We ran DFT-PBEsol on ZrPdAuIn in F-43m and found that its elastic constant C44 is 67.68 GPa and its Poisson's ratio (Hill average) is 0.410.
When YCrRh6 in P4/mmm is calculated with PET-OMat-S (machine-learned potential), the elastic constant C44 is 104.2 GPa, the Poisson's ratio (Hill average) is 0.275, the longitudinal speed of sound in a polycrystal is 5.378 km/s, the transverse speed of sound in a polycrystal is 2.995 km/s and the elastic Debye temperature is 402.6 K.
We ran PET-OMAD-S (machine-learned potential) on TiV2C2 in R-3m and found that its elastic constant C44 is 88.86 GPa, its Poisson's ratio (Hill average) is 0.280, its longitudinal speed of sound in a polycrystal is 8.127 km/s, its transverse speed of sound in a polycrystal is 4.494 km/s and its elastic Debye temperature is 684.7 K.
We ran SevenNet-0 (machine-learned potential) on Sc2Ir3PdSi4 in P-4m2 and found that its elastic constant C44 is 15.09 GPa, its Poisson's ratio (Hill average) is 0.459, its longitudinal speed of sound in a polycrystal is 4.545 km/s, its transverse speed of sound in a polycrystal is 1.250 km/s and its elastic Debye temperature is 167.8 K.
We ran SevenNet-l3i5 (machine-learned potential) on B5PAs4 in R3m and found that its elastic constant C44 is 58.71 GPa, its Poisson's ratio (Hill average) is 0.289, its Vickers hardness (empirical estimate) is 9.611 GPa, its longitudinal speed of sound in a polycrystal is 6.749 km/s, its transverse speed of sound in a polycrystal is 3.676 km/s and its elastic Debye temperature is 511.9 K.
We ran MACE-MPA-0 (machine-learned potential) on Ni2Ir4GaAl in P4/mmm and found that its elastic constant C44 is 121.5 GPa, its Poisson's ratio (Hill average) is 0.385, its longitudinal speed of sound in a polycrystal is 4.767 km/s, its transverse speed of sound in a polycrystal is 2.063 km/s and its elastic Debye temperature is 292.7 K.
When LaZnSb in P63/mmc is calculated with PET-MAD-S 1.6 (machine-learned potential) (remark: doubtful: it relaxed to a cell whose proportions differ from the given one's by over 8%), the elastic constant C44 is 39.59 GPa, the Poisson's ratio (Hill average) is 0.288, the longitudinal speed of sound in a polycrystal is 3.592 km/s, the transverse speed of sound in a polycrystal is 1.960 km/s and the elastic Debye temperature is 219.7 K.
When CoPdNi6 in P-6m2 is calculated with PET-OMat-S (machine-learned potential), the elastic constant C44 is 55.44 GPa, the Poisson's ratio (Hill average) is 0.333, the longitudinal speed of sound in a polycrystal is 5.578 km/s, the transverse speed of sound in a polycrystal is 2.794 km/s and the elastic Debye temperature is 414.0 K.
We ran DFT (r2SCAN) on Co7Ni in Fm-3m and found that its elastic constant C44 is 156.6 GPa, its largest spin moment on one atom is 1.911 μB, its Poisson's ratio (Hill average) is 0.310, its longitudinal speed of sound in a polycrystal is 6.095 km/s, its transverse speed of sound in a polycrystal is 3.199 km/s and its elastic Debye temperature is 482.6 K.
When BaCuPTe4 in I-4 is calculated with DFT-PBEsol, the elastic constant C44 is 6.53 GPa, the Poisson's ratio (Hill average) is 0.359, the longitudinal speed of sound in a polycrystal is 2.635 km/s, the transverse speed of sound in a polycrystal is 1.235 km/s and the elastic Debye temperature is 126.7 K.
We ran CHGNet 0.3.0 (machine-learned potential) on Rb2RuF6 in P-3m1 and found that its elastic constant C44 is 11.28 GPa, its Poisson's ratio (Hill average) is 0.307, its longitudinal speed of sound in a polycrystal is 3.053 km/s, its transverse speed of sound in a polycrystal is 1.611 km/s and its elastic Debye temperature is 207.3 K.
When CuRhF6 in P-31c is calculated with MACE-MPA-0 (machine-learned potential), the elastic constant C44 is 23.15 GPa, the Poisson's ratio (Hill average) is 0.225, the longitudinal speed of sound in a polycrystal is 3.799 km/s, the transverse speed of sound in a polycrystal is 2.263 km/s and the elastic Debye temperature is 319.8 K.
When Ti4NiAu3 in P4/mmm is calculated with MACE-MPA-0 (machine-learned potential), the elastic constant C44 is 63.64 GPa, the Poisson's ratio (Hill average) is 0.386, the longitudinal speed of sound in a polycrystal is 4.031 km/s, the transverse speed of sound in a polycrystal is 1.740 km/s and the elastic Debye temperature is 231.1 K.
We ran PET-OMat-S (machine-learned potential) on Cr4MgGa in P4/nmm (remark: not the ground state) and found that its elastic constant C44 is 54.21 GPa, its Poisson's ratio (Hill average) is 0.209, its longitudinal speed of sound in a polycrystal is 5.363 km/s, its transverse speed of sound in a polycrystal is 3.253 km/s and its elastic Debye temperature is 449.0 K.
When AuScO2 in R-3m is calculated with B3LYP, the elastic constant C44 is 24.43 GPa, the Poisson's ratio (Hill average) is 0.342, the longitudinal speed of sound in a polycrystal is 5.060 km/s, the transverse speed of sound in a polycrystal is 2.483 km/s and the elastic Debye temperature is 342.2 K.
We ran MACE-MPA-0 (machine-learned potential) on KGaGeO4 in I-4 and found that its elastic constant C44 is 21.83 GPa, its Poisson's ratio (Hill average) is 0.283, its longitudinal speed of sound in a polycrystal is 4.737 km/s, its transverse speed of sound in a polycrystal is 2.604 km/s and its elastic Debye temperature is 336.3 K.
We ran SevenNet-l3i5 (machine-learned potential) on Fe4Ni2GaSn in P-4m2 (remark: doubtful: it relaxed to a cell whose proportions differ from the given one's by over 8%) and found that its elastic constant C44 is 71.83 GPa, its Poisson's ratio (Hill average) is 0.387, its longitudinal speed of sound in a polycrystal is 4.826 km/s, its transverse speed of sound in a polycrystal is 2.074 km/s and its elastic Debye temperature is 299.5 K.
We ran PET-OMAD-S (machine-learned potential) on Ta4W5 in P-3m1 and found that its elastic constant C44 is 78.55 GPa, its Poisson's ratio (Hill average) is 0.353, its longitudinal speed of sound in a polycrystal is 4.299 km/s, its transverse speed of sound in a polycrystal is 2.047 km/s and its elastic Debye temperature is 269.4 K.
When RuGaF6 in R-3 is calculated with SevenNet-l3i5 (machine-learned potential), the elastic constant C44 is 51.29 GPa, the Poisson's ratio (Hill average) is 0.177, the longitudinal speed of sound in a polycrystal is 4.115 km/s, the transverse speed of sound in a polycrystal is 2.576 km/s and the elastic Debye temperature is 361.3 K.
We ran SevenNet-0 (machine-learned potential) on Nb3GaC2 in P63/mmc and found that its elastic constant C44 is 69.06 GPa, its Poisson's ratio (Hill average) is 0.347, its longitudinal speed of sound in a polycrystal is 6.036 km/s, its transverse speed of sound in a polycrystal is 2.921 km/s and its elastic Debye temperature is 408.5 K.
We ran HSE12s+SOC on ScTaN2O in P4mm (at 10 GPa) and found that its elastic constant C44 is -44.52 GPa.
When B5P2BiSb2 in R3m is calculated with PET-OMat-S (machine-learned potential), the elastic constant C44 is 75.76 GPa, the Poisson's ratio (Hill average) is 0.195, the longitudinal speed of sound in a polycrystal is 6.161 km/s, the transverse speed of sound in a polycrystal is 3.794 km/s and the elastic Debye temperature is 492.8 K.
When Mn2HgGa in P4/mmm is calculated with PET-OMat-S (machine-learned potential), the elastic constant C44 is 54.33 GPa, the Poisson's ratio (Hill average) is 0.265, the longitudinal speed of sound in a polycrystal is 3.596 km/s, the transverse speed of sound in a polycrystal is 2.033 km/s and the elastic Debye temperature is 269.3 K.
When Fe2InSe2 in I4/mmm is calculated with PET-OMat-S (machine-learned potential), the elastic constant C44 is 19.29 GPa, the Poisson's ratio (Hill average) is 0.189, the longitudinal speed of sound in a polycrystal is 2.705 km/s, the transverse speed of sound in a polycrystal is 1.675 km/s and the elastic Debye temperature is 201.0 K.
When HfPdCuIn in F-43m is calculated with DFT (r2SCAN), the elastic constant C44 is 78.38 GPa, the Poisson's ratio (Hill average) is 0.368, the longitudinal speed of sound in a polycrystal is 4.286 km/s, the transverse speed of sound in a polycrystal is 1.960 km/s and the elastic Debye temperature is 256.7 K.
We ran hybrid DFT (HSE06) on La8AsP3Sb4 in I4/mmm and found that its elastic constant C44 is 28.39 GPa, its Poisson's ratio (Hill average) is 0.241, its longitudinal speed of sound in a polycrystal is 4.483 km/s, its transverse speed of sound in a polycrystal is 2.619 km/s and its elastic Debye temperature is 273.6 K.
When MgNbCu2 in Fm-3m is calculated with DFT (LDA), the elastic constant C44 is 106.9 GPa, the Poisson's ratio (Hill average) is 0.306, the longitudinal speed of sound in a polycrystal is 5.889 km/s, the transverse speed of sound in a polycrystal is 3.111 km/s and the elastic Debye temperature is 429.5 K.
We ran PET-OMat-S (machine-learned potential) on Sc4AgZn2In in R-3m and found that its elastic constant C44 is 28.32 GPa, its Poisson's ratio (Hill average) is 0.308, its longitudinal speed of sound in a polycrystal is 4.579 km/s, its transverse speed of sound in a polycrystal is 2.414 km/s and its elastic Debye temperature is 294.6 K.
When Ir2Te in P63/mmc is calculated with SevenNet-l3i5 (machine-learned potential), the elastic constant C44 is 48.35 GPa, the Poisson's ratio (Hill average) is 0.409, the longitudinal speed of sound in a polycrystal is 4.202 km/s, the transverse speed of sound in a polycrystal is 1.649 km/s and the elastic Debye temperature is 208.3 K.
When Ca2Ir4ZnGa3 in P-4m2 is calculated with PET-OMAD-S (machine-learned potential), the elastic constant C44 is 33.56 GPa, the Poisson's ratio (Hill average) is 0.381, the longitudinal speed of sound in a polycrystal is 4.038 km/s, the transverse speed of sound in a polycrystal is 1.770 km/s and the elastic Debye temperature is 228.0 K.
We ran MACE-MPA-0 (machine-learned potential) on Y5BSe4 in I4/m and found that its elastic constant C44 is 35.78 GPa, its Poisson's ratio (Hill average) is 0.241, its longitudinal speed of sound in a polycrystal is 4.926 km/s, its transverse speed of sound in a polycrystal is 2.877 km/s and its elastic Debye temperature is 332.5 K.
We ran PET-OMat-S (machine-learned potential) on MgPd5Al2 in I4/mmm and found that its elastic constant C44 is 72.13 GPa, its Poisson's ratio (Hill average) is 0.323, its longitudinal speed of sound in a polycrystal is 4.887 km/s, its transverse speed of sound in a polycrystal is 2.501 km/s and its elastic Debye temperature is 337.6 K.